Formula  Space group  Theory  in-plane (ab) hole effective mass [m_e]  Effective mass of holes in the c direction [m_e]
rhombohedral PaNpO4 (protactinium neptunium oxide)  R-3m  r2SCAN  12  7.1